We ran HSE06 + spin-orbit coupling on Ge0.9375Sn0.0625/Si0.375Ge0.625 on Si0.25Ge0.75(001) and found that its CBO (Si0.375Ge0.625 relative to Ge0.9375Sn0.0625) is -0.117 eV, its VBO (Ge0.9375Sn0.0625 relative to Si0.375Ge0.625) is 0.466 eV, its calculated band gap Eg of Ge0.9375Sn0.0625 is 0.521 eV and its calculated band gap Eg of Si0.375Ge0.625 is 0.869 eV.
When the interface of In0.5Ga0.5As0.9375P0.0625 with InxAl1−xAs (x = 0.5), (001) orientation, at the in-plane lattice constant of InP is calculated with HSE06 + spin-orbit coupling, the CBO (In0.5Al0.5As relative to In0.5Ga0.5As0.9375P0.0625) is 0.478 eV, the VBO (In0.5Ga0.5As0.9375P0.0625 relative to In0.5Al0.5As) is 0.253 eV, the calculated band gap Eg of In0.5Ga0.5As0.9375P0.0625 is 0.698 eV and the calculated band gap Eg of In0.5Al0.5As is 1.43 eV.
We ran HSE06 + spin-orbit coupling on the interface of InxAl1−xP (x = 0.625) with ZnxCd1−xSe (x = 0.75), (110) orientation, at the in-plane lattice constant of In0.25Ga0.75As (remark: this method failed a lab check: barrier for electrons) and found that its CBO (Zn0.75Cd0.25Se relative to In0.625Al0.375P) is -0.476 eV.
When the interface of In0.25Ga0.75As0.3125Sb0.6875 with AlAs1−xSbx (x = 0.5), (001) orientation, at the in-plane lattice constant of InAs is calculated with HSE06 + spin-orbit coupling, the CBO (AlAs0.5Sb0.5 relative to In0.25Ga0.75As0.3125Sb0.6875) is 0.494 eV, the VBO (In0.25Ga0.75As0.3125Sb0.6875 relative to AlAs0.5Sb0.5) is 0.522 eV, the calculated band gap Eg of In0.25Ga0.75As0.3125Sb0.6875 is 0.336 eV and the calculated band gap Eg of AlAs0.5Sb0.5 is 1.35 eV.
We ran HSE06 + spin-orbit coupling on Hg0.0625Zn0.9375Te/MgS on Zn0.52Cd0.48Se(110) and found that its CBO (MgS relative to Hg0.0625Zn0.9375Te) is -0.295 eV, its VBO (Hg0.0625Zn0.9375Te relative to MgS) is 2.52 eV, its calculated band gap Eg of Hg0.0625Zn0.9375Te is 1.76 eV and its calculated band gap Eg of MgS is 3.98 eV.
When the interface of InAs with AlxGa1−xSb (x = 0.9375), (001) orientation, at the in-plane lattice constant of AlSb is calculated with HSE06 + spin-orbit coupling, the CBO (Al0.9375Ga0.0625Sb relative to InAs) is 1.45 eV, the VBO (InAs relative to Al0.9375Ga0.0625Sb) is -0.133 eV, the calculated band gap Eg of InAs is 0.175 eV and the calculated band gap Eg of Al0.9375Ga0.0625Sb is 1.50 eV.
We ran a dielectric-dependent hybrid + spin-orbit coupling on β-Al0.25Ga1.75O3/β-Al0.5In0.25Ga1.25O3 on β-Ga2O3(010) and found that its CBO (β-Al0.5In0.25Ga1.25O3 relative to β-Al0.25Ga1.75O3) is 0.000949 eV, its calculated band gap Eg of β-Al0.25Ga1.75O3 is 5.24 eV and its calculated band gap Eg of β-Al0.5In0.25Ga1.25O3 is 5.17 eV.
We ran HSE06 + spin-orbit coupling on the interface of In0.75Ga0.25As0.8125Sb0.1875 with In0.125Al0.875As0.125Sb0.875, (001) orientation, at the in-plane lattice constant of InAs and found that its CBO (In0.125Al0.875As0.125Sb0.875 relative to In0.75Ga0.25As0.8125Sb0.1875) is 1.28 eV, its VBO (In0.75Ga0.25As0.8125Sb0.1875 relative to In0.125Al0.875As0.125Sb0.875) is -0.0322 eV, its calculated band gap Eg of In0.75Ga0.25As0.8125Sb0.1875 is 0.164 eV and its calculated band gap Eg of In0.125Al0.875As0.125Sb0.875 is 1.41 eV.